When KTiS2 (R-3m) (+1.5% biaxial strain in the (11-20) plane) is calculated with PBEsol, the computed band gap is 0.0 eV.
When Cd2SbI (R-3m, rhombohedral) is calculated with rev-vdW-DF2, the computed band gap is 0.0 eV.
We ran WC on WS3 (P4/ncc, tetragonal) and found that its computed band gap is 0.9 eV.
We ran RPBE on α-quartz SiO2 (P3221, trigonal) (-2% biaxial strain parallel to (0001)) and found that its computed band gap is 5.7 eV. Experiment gives unstrained SiO2 (quartz, P3121) a band gap of 9.0 eV (approximate).
We ran PBE on Mo3WS8 (Imm2) and found that its computed band gap is 0.8 eV.
We ran r2SCAN on ordered Hf0.25Zr0.5Ti0.25O2 (C222, orthorhombic) (uniaxially strained by +0.8% along [001]) and found that its computed band gap is 3.4 eV.
We ran GW (G0W0 from PBE) on ordered Cd0.5Zn0.5S (P3m1, trigonal) (uniaxially strained by +1.5% along [1-100]) and found that its computed band gap is 2.2 eV.
When ordered ThNBr0.5Cl0.5 (P21/m, monoclinic) (+1.5% biaxial strain parallel to (001)) is calculated with PBE0, the computed band gap is 4.5 eV.